wurtzite ZnO (P6_3mc), Tc incorporated on the Zn sublattice, +2 charge state, S = 1/2, symmetry close to Cs / PBEsol on HSE06 geometries (remark: the ground state is unsure) / total spin population on the O atoms: 0.18 electrons / total spin population on the Tc atoms: 0.81 electrons / total spin population on the Zn atoms: 0.01 electrons
α-GaN, Al incorporated on the Ga sublattice adjacent to a native N interstitial, charge +2, C1 symmetry, local vibrational mode: the 3rd highest of 8 / r²SCAN (remark: may lie within the host's longitudinal optical band) / mode kinetic energy fraction on N at 1.85 Å from the defect's Al: 0.28 / mode kinetic energy fraction on N at 1.86 Å from the defect's Al: 0.24 / kinetic energy distribution (KED) fraction for the Al atom in the defect: 0.21 / mode kinetic energy fraction on N at 1.84 Å from the defect's Al: 0.06 / polar angle θ of the displacement relative to c (defect Al): 88 degrees
ZrHfO4 (P2_1), Rh incorporated on the Zr sublattice, atomically ordered alloy, growth limit most favourable to defect formation, rhodium and zirconium chemical potentials of -0.32 and -8.68 eV, respectively, measured from the elements / r2SCAN with HSE06 band edges (remark: not converged with the cell's size; not checked against measurements) / charge-state +3 formation energy (EF at the VB maximum): -0.59 eV
gaseous AsHMe2, name: dimethylarsine / binary-encounter-Bethe (BEB) theory on G0W0 levels//ωB97X-D3(BJ) (remark: not checked against measurements) / total electron-impact ionization cross section at 70 eV: 11.2 Å² / total electron-impact ionization cross section at 100 eV: 10.5 Å² / total electron-impact ionization cross section at 200 eV: 7.99 Å² / total electron-impact ionization cross section at 500 eV: 4.52 Å² / total electron-impact ionization cross section at 1000 eV: 2.70 Å²
Ta (P4_2/mnm), S_i diffusion, along [001], the fastest diffusion direction, p(H2S) = p(H2) = 1 bar, assuming a dilute solution and no compound formation / PBEsol + harmonic transition-state theory on rescaled r2SCAN geometries and vibrations (remark: not checked against measurements; beyond the dilute limit, so only a formal value) / base-10 logarithm of the permeability in atoms per meter per second at 100 °C: 12.1 / base-10 logarithm of the permeability in atoms per meter per second at 400 °C: 15.2 / base-10 logarithm of the permeability in atoms per meter per second at 800 °C: 16.8
saddle-point configuration for an inward Cl hop at the Si-terminated NbSi2(10-12) surface, 1.0 Cl atoms per nm², between the lowest-energy site up to 2.15 Å below the surface and the lowest-energy site 2.15–4.3 Å below it / rev-vdW-DF2 (remark: rough, as the saddle is mainly a motion of other atoms; the saddle leads to a state with a displaced host atom) / lower of the two Cl vibrational frequencies perpendicular to the path (host atoms fixed): 216 1/cm / upper transverse-mode frequency of chlorine in the rigid-lattice approximation: 257 1/cm
initial complex of WH2(O)Cl2 with BH3 on the gas-phase ligand-exchange pathway to WH3(O)Cl + BH2Cl, calculated as a singlet / PW6B95-D3(BJ)//ωB97X-D3(BJ) (remark: not checked against measurements) / relative enthalpy at 298 K (vs. separated reactants): -98.0 kJ/mol
a-HfO2-coated a-InGaZnO4, O atom (bonded to 2 Hf at 1.98 Å with an angle of 169°; 1.0 Å from the defect's centre; 2.4 Å into the amorphous HfO2 from the interface) at an O vacancy (charge 0; 1.9 Å into the amorphous HfO2 from the interface) in a stack / PBEsol ΔSCF on HSE06 geometries (remark: atoms' shifts narrowly missed their lab check; one small model of the interface; includes a wider rearrangement of the stack; atoms move off their sites; the carrier is trapped on other atoms nearby) / O 1s XPS peak shift toward higher binding energy from the average position inside the amorphous HfO2 before the defect is introduced: -0.52 eV / O 1s core-level shift in the initial-state approximation, relative to the average for atoms inside the amorphous HfO2 in the absence of the defect: -0.26 eV / core-hole screening part of the oxygen 1s XPS peak shift from the mean position inside the defect-free amorphous HfO2 layer: -0.26 eV
cleavage of the Si–Si bond in the Si cluster model Si(SiH3)F2-SiH3 by aqueous F⁻, no extra explicit H2O, [etchant] = 1 M, associative mechanism / r2SCAN-D4/SMD//B3LYP-D4 (remark: this method missed its lab check; with so few waters the separated reactants lie too high, so the etchant seems too reactive) / Gibbs free energy of association of the separated reactants into the reactant complex at 25 °C: 14.9 kJ/mol / Gibbs energy of the addition intermediate at 25 °C measured from the isolated reactants: -97.7 kJ/mol / product-complex free energy at 25 °C, referenced to the free reactants: -33.7 kJ/mol
WSi2 (I4/mmm), V_W–V_Si complex / r²SCAN (remark: not checked against measurements; uses lower magnetic states in which it wasn't relaxed; may not be converged with the cell's size) / complex binding energy for Si vacancy and W vacancy (positive = bound): 0.55 eV
Si0.5Ge0.5(100)-(2×1), with one F on each dimer atom, etch step F(g) → F (on its neighbour Si), with the surface's Si-Si parted (the first reaction of F• near the Ge-Si back bond of (*Ge)(*Si)(*SiF)GeF), near the site: one Si atom starts bonded to Si at 2.34, Si at 2.37, Si at 2.37, Ge at 2.40 Å, 1.22 nm² cell / HSE06-D3(BJ)//r2SCAN+rVV10 (remark: this method missed its lab check on barriers; a barrierless path may exist; a lower path may exist; another bond may react more easily; its electronic state is in doubt; one random arrangement of the alloy; semilocal DFT tends to lower or remove radicals' barriers; the etchant has already bound at the start; the saddle may be that of another motion) / activation barrier relative to the initial state: 0.73 eV / ΔETS (relative to the separated reactants): -2.20 eV
clean Si(001) 2×1, neutral S atom on Si's site, surface supercell of 2.36 nm² / r2SCAN+rVV10 (remark: this method missed its lab check; includes a rearrangement of the surface; the reference's carrier lies at the surface, so it depends on that one's depth) / energy of the atom in the fourth layer under a dimer row relative to the ninth layer: -1.85 eV